{"compound": "LaBi3S6", "space_group": "P21/m", "system": "holes", "method": "r2SCAN with spin–orbit coupling", "remark": "The undoped crystal's own electrons and holes change the coefficient by 10 μV/K or more up to 10¹⁸ per cm³ at 900 K, and the second set's often at heavier doping and lower temperature too. Those values hang on the gap, and on giving electrons and holes the same relaxation time. r2SCAN usually makes a gap too narrow. HSE06 gives these bands a gap of 1.32 eV", "Seebeck coefficient S at T = 600 K and doping concentration 1e+18 cm⁻³ [μV/K]": 671, "Seebeck coefficient S at T = 600 K and doping concentration 1e+19 cm⁻³ [μV/K]": 474, "Seebeck coefficient S at T = 600 K and doping concentration 1e+20 cm⁻³ [μV/K]": 280, "Seebeck coefficient S at T = 600 K and doping concentration 1e+21 cm⁻³ [μV/K]": 100}
{"compound": "RbSrPO4 (rubidium strontium phosphate)", "space_group": "Pnma, no. 62", "system": "holes", "method": "HSE06 with spin–orbit coupling", "Seebeck coefficient S at T = 600 K and doping concentration 1e+18 cm⁻³ [μV/K]": 780, "Seebeck coefficient S at T = 600 K and doping concentration 1e+19 cm⁻³ [μV/K]": 582, "Seebeck coefficient S at T = 600 K and doping concentration 1e+20 cm⁻³ [μV/K]": 386, "Seebeck coefficient S at T = 600 K and doping concentration 1e+21 cm⁻³ [μV/K]": 203}
{"compound": "La6MoO12", "space_group": "R-3", "system": "holes", "method": "HSE06 with spin–orbit coupling", "remark": "The holes are so heavy that they may hop rather than move in bands, which the calculation assumes", "Seebeck coefficient S at T = 600 K and doping concentration 1e+18 cm⁻³ [μV/K]": 826, "Seebeck coefficient S at T = 600 K and doping concentration 1e+19 cm⁻³ [μV/K]": 628, "Seebeck coefficient S at T = 600 K and doping concentration 1e+20 cm⁻³ [μV/K]": 430, "Seebeck coefficient S at T = 600 K and doping concentration 1e+21 cm⁻³ [μV/K]": 229}
{"compound": "Sr4Nb2O9", "space_group": "P63/m", "system": "holes", "method": "HSE06 with spin–orbit coupling", "Seebeck coefficient S at T = 600 K and doping concentration 1e+18 cm⁻³ [μV/K]": 795, "Seebeck coefficient S at T = 600 K and doping concentration 1e+19 cm⁻³ [μV/K]": 597, "Seebeck coefficient S at T = 600 K and doping concentration 1e+20 cm⁻³ [μV/K]": 398, "Seebeck coefficient S at T = 600 K and doping concentration 1e+21 cm⁻³ [μV/K]": 198}
{"compound": "YHSe", "space_group": "P-6m2, no. 187", "system": "holes", "method": "r2SCAN with spin–orbit coupling", "Seebeck coefficient S at T = 600 K and doping concentration 1e+18 cm⁻³ [μV/K]": 440, "Seebeck coefficient S at T = 600 K and doping concentration 1e+19 cm⁻³ [μV/K]": 247, "Seebeck coefficient S at T = 600 K and doping concentration 1e+20 cm⁻³ [μV/K]": 93}
{"compound": "CaB12H12 (calcium dodecahydro-closo-dodecaborate)", "space_group": "C2/c, no. 15", "system": "electron transport", "method": "HSE06 with spin–orbit coupling", "Seebeck coefficient S at T = 600 K and doping concentration 1e+18 cm⁻³ [μV/K]": -526, "Seebeck coefficient S at T = 600 K and doping concentration 1e+19 cm⁻³ [μV/K]": -329, "Seebeck coefficient S at T = 600 K and doping concentration 1e+20 cm⁻³ [μV/K]": -148, "Seebeck coefficient S at T = 600 K and doping concentration 1e+21 cm⁻³ [μV/K]": -44}
{"compound": "BiIn2Te4", "space_group": "P4/nnc, no. 126", "system": "holes", "method": "r2SCAN with spin–orbit coupling", "remark": "The undoped crystal's own electrons and holes change the coefficient by 10 μV/K or more up to 10¹⁸ per cm³ at 900 K, and the second set's often at heavier doping and lower temperature too. Those values hang on the gap, and on giving electrons and holes the same relaxation time. r2SCAN usually makes a gap too narrow. HSE06 gives these bands a gap of 1.17 eV", "Seebeck coefficient S at T = 600 K and doping concentration 1e+18 cm⁻³ [μV/K]": 590, "Seebeck coefficient S at T = 600 K and doping concentration 1e+19 cm⁻³ [μV/K]": 392, "Seebeck coefficient S at T = 600 K and doping concentration 1e+20 cm⁻³ [μV/K]": 200, "Seebeck coefficient S at T = 600 K and doping concentration 1e+21 cm⁻³ [μV/K]": 54}
{"compound": "Ag6CrSiO8", "space_group": "I41/amd", "system": "holes", "method": "HSE06 with spin–orbit coupling", "Seebeck coefficient S at T = 600 K and doping concentration 1e+18 cm⁻³ [μV/K]": 585, "Seebeck coefficient S at T = 600 K and doping concentration 1e+19 cm⁻³ [μV/K]": 419, "Seebeck coefficient S at T = 600 K and doping concentration 1e+20 cm⁻³ [μV/K]": 228, "Seebeck coefficient S at T = 600 K and doping concentration 1e+21 cm⁻³ [μV/K]": 59}